r²SCAN+rVV10 with PBEsol's Born charges and ε∞ run on NaCl-type MgO with 2 Be substituted for Mg per 16 formula units, one quasi-random cell, (001) film at 0% biaxial strain, space group Cm, pseudocubic axes a ≤ b, single domain at 0 K and fixed strain (remark: this method missed its lab check; r2SCAN+rVV10 misses the rise in permittivity seen in real (Be,Mg)O films) finished: lowest principal static permittivity = 9.14, middle principal static permittivity = 9.75, highest principal static permittivity = 10.2
PBEsol run on perovskite CaTiO3 with 1 Mg for Ca in 8 formula units, stress-free, space group Pm, pseudocubic axes a ≤ b ≤ c, single domain at 0 K and fixed strain (remark: the same calculation in r2SCAN+rVV10 missed its lab check; the cell is polar, so this may be a frozen ferroelectric's response; r2SCAN+rVV10 overestimates undoped CaTiO3's permittivity) finished: lowest principal static permittivity = 69.5, middle principal static permittivity = 207, highest principal static permittivity = 236
r²SCAN+rVV10 with PBEsol's Born charges and ε∞ run on anatase-type TiO2 containing 2 oxygen vacancies and 2 Ti-site Ca for every 8 formula units, most stable ordering identified (P-1), optimized at zero stress, undistorted anatase axes labeled so that a ≤ b, single-domain state at 0 K and fixed strain (remark: this method missed its lab check; the anatase cell is probably only metastable; the anatase cell is partly reconstructed) finished: lowest principal static permittivity = 11.0, middle principal static permittivity = 12.9, highest principal static permittivity = 17.2
LDA run on perovskite cell of 4 SrTiO3 units with co-substitution of 1 Sr by La and 1 Ti by Al, lowest arrangement found, (110) film clamped to the lattice of SrRuO3, space group P1, pseudocubic axes a ≤ b, single domain at 0 K and fixed strain (remark: the same calculation in r2SCAN+rVV10 missed its lab check; functionals disagree on how polar it is; for one orientation of the dopants; the cell is polar, so this may be a frozen ferroelectric's response; omits the quantum motion that keeps real SrTiO3 non-polar) finished: lowest principal static permittivity = 61.2, middle principal static permittivity = 93.4, highest principal static permittivity = 194
r²SCAN+rVV10 with PBEsol's Born charges and ε∞ run on Al-doped rutile TiO2 with 2 Al replacing Ti and 1 O vacancy per 16 formula units, fixed-strain, single-domain calculation at 0 K on one stress-free quasirandom Cm structure, a ≤ b in the ideal rutile basis (remark: this method missed its lab check; the cell is polar, so this may be a frozen ferroelectric's response; undoped rutile TiO2 comes out much too soft) finished: lowest principal static permittivity = 68.0, middle principal static permittivity = 171, highest principal static permittivity = 236
PBEsol run on perovskite SrTiO3 with 1 Zr for Ti in 4 formula units, (110) film at +2% biaxial strain, space group P1, pseudocubic axes a ≤ b, single domain at 0 K and fixed strain (remark: the same calculation in r2SCAN+rVV10 missed its lab check; a very soft mode makes the permittivity uncertain normal to the film; for one orientation of the dopants; the cell is polar, so this may be a frozen ferroelectric's response; omits the quantum motion that keeps real SrTiO3 non-polar) finished: lowest principal static permittivity = 49.2, middle principal static permittivity = 72.5, highest principal static permittivity = 105
PBEsol run on rutile TiO2 with 1 Ti replaced by Al and 1 O by F in a supercell of 8 formula units, (110) film, +2% biaxial misfit strain, most stable of the configurations tested, P1 phase, ideal rutile frame with a ≤ b, mechanically clamped single domain at 0 K (remark: the same calculation in r2SCAN+rVV10 missed its lab check; the cell is polar, so this may be a frozen ferroelectric's response; undoped rutile TiO2 comes out much too soft) finished: lowest principal static permittivity = 72.3, middle principal static permittivity = 113, highest principal static permittivity = 206
r²SCAN+rVV10 with PBEsol's Born charges and ε∞ run on LaLuO3 in its perovskite form, Pnma symmetry, zero-stress reference cell, pseudo-cubic basis c ≥ b ≥ a, single domain, fixed-cell response at 0 K finished: lowest principal static permittivity = 25.9, middle principal static permittivity = 29.0, highest principal static permittivity = 32.4
r²SCAN+rVV10 with PBEsol's Born charges and ε∞ run on rutile phase of TiO2, monodomain epitaxial (111) film, misfit strain +0.5%, C2/c symmetry, a ≤ b in the ideal rutile setting, at 0 K and constant strain (remark: this method missed its lab check; its symmetry isn't settled; undoped rutile TiO2 comes out much too soft) finished: lowest principal static permittivity = 273, middle principal static permittivity = 280, highest principal static permittivity = 540
r²SCAN+rVV10 with PBEsol's Born charges and ε∞ run on SrHfO3 in its perovskite form, (111) film biaxially strained by +2%, P21/c structure, pseudo-cubic cell with a ≤ b ≤ c, single domain, clamped at constant strain, 0 K (remark: not checked against measurements) finished: lowest principal static permittivity = 26.7, middle principal static permittivity = 33.4, highest principal static permittivity = 33.5
LDA run on rutile TiO2, (110) film strained 50% of the way to the lattice of WO2, space group Imma, the ideal rutile cell's axes a ≤ b, single domain at 0 K and fixed strain (remark: the same calculation in r2SCAN+rVV10 missed its lab check; undoped rutile TiO2 comes out much too soft) finished: lowest principal static permittivity = 76.8, middle principal static permittivity = 81.9, highest principal static permittivity = 156
PBEsol run on perovskite LaAlO3, (111) film at 0% biaxial strain, space group C2/c, pseudocubic axes a ≤ b ≤ c, single domain at 0 K and fixed strain (remark: not checked against measurements) finished: lowest principal static permittivity = 25.0, middle principal static permittivity = 26.3, highest principal static permittivity = 29.3
PBEsol run on Ruddlesden-Popper Sr2TiO4 with Ti-site Sn substitution (x = 2/4 per formula unit), lowest arrangement found, stress-free, space group P21/c, the ideal Ruddlesden-Popper cell's axes a ≤ b, single domain at 0 K and fixed strain (remark: the same calculation in r2SCAN+rVV10 missed its lab check) finished: lowest principal static permittivity = 16.8, middle principal static permittivity = 27.7, highest principal static permittivity = 28.8
LDA run on Ga-doped rutile TiO2 with 2 Ga replacing Ti and 1 O vacancy per 24 formula units, lowest arrangement found, stress-free, space group Amm2, the ideal rutile cell's axes a ≤ b, single domain at 0 K and fixed strain (remark: the same calculation in r2SCAN+rVV10 missed its lab check; functionals disagree over twofold along one direction; the cell is polar, so this may be a frozen ferroelectric's response; undoped rutile TiO2 comes out much too soft) finished: lowest principal static permittivity = 113, middle principal static permittivity = 147, highest principal static permittivity = 306
r²SCAN+rVV10 with PBEsol's Born charges and ε∞ run on superlattice of alternating rutile TiO2 and SiO2 layers in the (110) orientation, 1 and 3 cation planes in turn, stress-free, space group Pmm2, the ideal rutile cell's axes a ≤ b, single domain at 0 K and fixed strain (remark: this method missed its lab check; undoped rutile TiO2 comes out much too soft) finished: lowest principal static permittivity = 16.5, middle principal static permittivity = 19.0, highest principal static permittivity = 20.1
r²SCAN+rVV10 with PBEsol's Born charges and ε∞ run on TiO2 (anatase, 8 f.u.) with Ti partially replaced by 2 Al and 2 Ta, most stable configuration found, cell and ions fully relaxed, C222 symmetry, ideal anatase axes (a ≤ b), single-domain response at fixed strain, T = 0 K (remark: this method missed its lab check) finished: lowest principal static permittivity = 19.3, middle principal static permittivity = 28.6, highest principal static permittivity = 32.5
LDA run on BaSnO3 in its perovskite form, (111) film biaxially strained by +2%, R-3c structure, pseudo-cubic cell with a ≤ b ≤ c, single domain, clamped at constant strain, 0 K (remark: not checked against measurements; functionals give different space groups) finished: lowest principal static permittivity = 20.5, middle principal static permittivity = 21.6, highest principal static permittivity = 21.7
PBEsol run on Ruddlesden-Popper Ba2TiO4, (001) film at +2% biaxial strain, space group Cmcm, the ideal Ruddlesden-Popper cell's axes a ≤ b, single domain at 0 K and fixed strain (remark: the same calculation in r2SCAN+rVV10 missed its lab check) finished: lowest principal static permittivity = 19.2, middle principal static permittivity = 30.9, highest principal static permittivity = 52.5
r²SCAN+rVV10 with PBEsol's Born charges and ε∞ run on SrZrO3 in its perovskite form, monodomain (110) epilayer at 0 K, -2% equibiaxial strain, Pnma, pseudocubic a ≤ b, fixed-strain boundary conditions (remark: not checked against measurements) finished: lowest principal static permittivity = 26.1, middle principal static permittivity = 27.9, highest principal static permittivity = 34.2
PBEsol run on Ca4Sn3O10 (Ruddlesden-Popper), stress-free, space group P21/c, the ideal Ruddlesden-Popper cell's axes a ≤ b, single domain at 0 K and fixed strain (remark: the Ruddlesden-Popper cell can't hold tilts that may lower it) finished: lowest principal static permittivity = 14.3, middle principal static permittivity = 14.9, highest principal static permittivity = 17.0
LDA run on coherent, periodic (111) multilayer of perovskite-phase SrTiO3 and SrHfO3, stress-free P-1 phase, 3/1 cation-plane repeat, pseudocubic a ≤ b ≤ c, monodomain, clamped (constant strain) at 0 K (remark: the same calculation in r2SCAN+rVV10 missed its lab check; omits the quantum motion that keeps real SrTiO3 non-polar) finished: lowest principal static permittivity = 94.9, middle principal static permittivity = 135, highest principal static permittivity = 175
r²SCAN+rVV10 with PBEsol's Born charges and ε∞ run on TiO2:Al (rutile, 4 Al_Ti + 2 V_O in 12 f.u.), lowest arrangement found, stress-free, space group Pmma, the ideal rutile cell's axes a ≤ b, single domain at 0 K and fixed strain (remark: this method missed its lab check; undoped rutile TiO2 comes out much too soft) finished: lowest principal static permittivity = 17.5, middle principal static permittivity = 23.5, highest principal static permittivity = 41.0
LDA run on rutile TiO2 with 1 Sc for Ti and 1 V for Ti in 8 formula units, lowest arrangement found, stress-free, space group P1, the ideal rutile cell's axes a ≤ b, single domain at 0 K and fixed strain (remark: the same calculation in r2SCAN+rVV10 missed its lab check; the cell is polar, so this may be a frozen ferroelectric's response; undoped rutile TiO2 comes out much too soft) finished: lowest principal static permittivity = 52.0, middle principal static permittivity = 65.4, highest principal static permittivity = 79.9
PBEsol run on perovskite SrTiO3 with 1 Ti replaced by Hf in a supercell of 4 formula units, epitaxial (001) film, 0% misfit strain, single-domain P1 phase, pseudocubic frame with a ≤ b, at 0 K and constant strain (remark: the same calculation in r2SCAN+rVV10 missed its lab check; for one orientation of the dopants; the cell is polar, so this may be a frozen ferroelectric's response; omits the quantum motion that keeps real SrTiO3 non-polar) finished: lowest principal static permittivity = 51.5, middle principal static permittivity = 76.6, highest principal static permittivity = 95.4
LDA run on perovskite cell of 8 SrTiO3 units with co-substitution of 1 Ti by In and 1 O by F, lowest-energy configuration found, zero stress, space group P1, pseudocubic axes a ≤ b ≤ c, single-domain response at 0 K and constant strain (remark: the same calculation in r2SCAN+rVV10 missed its lab check; the cell is polar, so this may be a frozen ferroelectric's response; omits the quantum motion that keeps real SrTiO3 non-polar) finished: lowest principal static permittivity = 91.1, middle principal static permittivity = 115, highest principal static permittivity = 159
LDA run on perovskite SrTiO3 with 2 Ti replaced by Zr in a supercell of 8 formula units, one quasi-random cell, stress-free, space group Cmc21, pseudocubic axes a ≤ b ≤ c, single domain at 0 K and fixed strain (remark: the same calculation in r2SCAN+rVV10 missed its lab check; a very soft mode makes the permittivity uncertain along one axis; functionals disagree over twofold along one direction; the cell is polar, so this may be a frozen ferroelectric's response; its symmetry isn't settled; omits the quantum motion that keeps real SrTiO3 non-polar) finished: lowest principal static permittivity = 59.2, middle principal static permittivity = 230, lower bound on the highest principal static permittivity = 960
LDA run on rutile phase of TiO2, (101) film strained 25% of the way to the lattice of RhO2, space group P21/c, the ideal rutile cell's axes, single domain at 0 K and fixed strain (remark: the same calculation in r2SCAN+rVV10 missed its lab check; functionals disagree over twofold along one direction; undoped rutile TiO2 comes out much too soft) finished: lowest principal static permittivity = 171, middle principal static permittivity = 188, highest principal static permittivity = 297
LDA run on DyAlO3 in its perovskite form, Pnma symmetry, zero-stress reference cell, pseudo-cubic basis c ≥ b ≥ a, single domain, fixed-cell response at 0 K finished: lowest principal static permittivity = 15.2, middle principal static permittivity = 15.3, highest principal static permittivity = 16.9
LDA run on a (101) superlattice of rutile TiO2 and GeO2, 1 and 1 cation planes in turn, stress-free, space group P21/c, the ideal rutile cell's axes, single domain at 0 K and fixed strain (remark: the same calculation in r2SCAN+rVV10 missed its lab check; undoped rutile TiO2 comes out much too soft) finished: lowest principal static permittivity = 34.1, middle principal static permittivity = 211, highest principal static permittivity = 219
PBEsol run on (La, H) co-doped rutile TiO2 (1 Ti-site La and 1 interstitial H in 8 f.u.), minimum-energy configuration among those tried, relaxed to σ = 0, SG P1, ideal rutile axes a ≤ b, one domain, 0 K, constant strain (remark: the same calculation in r2SCAN+rVV10 missed its lab check; the rutile cell is partly reconstructed; undoped rutile TiO2 comes out much too soft) finished: lowest principal static permittivity = 15.5, middle principal static permittivity = 51.2, highest principal static permittivity = 53.5
PBEsol run on perovskite cell of 8 SrTiO3 units with co-substitution of 1 Sr by La and 1 Ti by Sc, one quasi-random cell, stress-free, space group R3, pseudocubic axes a ≤ b ≤ c, single domain at 0 K and fixed strain (remark: the same calculation in r2SCAN+rVV10 missed its lab check; a very soft mode makes the permittivity uncertain along one axis; the cell is polar, so this may be a frozen ferroelectric's response; omits the quantum motion that keeps real SrTiO3 non-polar) finished: lowest principal static permittivity = 87.3, middle principal static permittivity = 115, highest principal static permittivity = 115
PBEsol run on Al-doped rutile TiO2 with 2 Al replacing Ti and 1 O vacancy per 8 formula units, most energetically favorable configuration examined, (001) film with +2% biaxial misfit strain, symmetry Cm, ideal rutile parent-cell axes a ≤ b, constant-strain monodomain response at 0 K (remark: the same calculation in r2SCAN+rVV10 missed its lab check; the cell is polar, so this may be a frozen ferroelectric's response; undoped rutile TiO2 comes out much too soft) finished: lowest principal static permittivity = 22.8, middle principal static permittivity = 34.5, highest principal static permittivity = 87.9